DFT results

When Fe4NaSb12 (Im-3, No. 204) (+4.5% biaxial strain in the (001) plane, other dimensions held) is calculated with SevenNet-l3i5 (machine-learned potential), the ΔE vs. the undeformed cell is 45.17 meV per atom and the average in-plane normal stress (+ tensile, − compressive) is 6.157 GPa. We ran SevenNet-l3i5 (machine-learned potential) on ordered In0.5Al0.5As0.5Sb0.5 (R3m, No. 160) and found that its lowest optical phonon frequency at Γ (imaginary shown as negative) is 45.22 cm-1. When HfSSe (P3m1) (at 1 GPa) is calculated with r2SCAN, the theoretical lowest direct bandgap is 1.861 eV. When cubic perovskite BaO3Zr (+0.75% shear strain between [001] and [110]) is calculated with PBE, the ΔE vs. the undeformed cell is 0.162 meV per atom and the τ_shear is 0.649 GPa. When Ag2PSe (R-3m, No. 166) is calculated with PBEsol, the unit-cell edge length a is 3.787 angstrom, the cell parameter along the c axis is 17.69 angstrom, the crystal density is 7.385 g/cm³ and the average nearest-neighbor distance is 2.604 angstrom. We ran MACE-MPA-0 (machine-learned potential) on Ag2Li4SnZn (R3m, No. 160) and found that its lowest optical phonon frequency at Γ (imaginary shown as negative) is 53.58 cm-1. When AlBaHSi (P3m1, No. 156) (-1.6% biaxial strain in the (0001) plane) is calculated with PBE, the average volume per atom is 20.9 Å³/atom. When Cu3ScSe3 (R-3, No. 148) (at 10 GPa) is calculated with PBEsol, the average electron effective mass is 0.73 mₑ.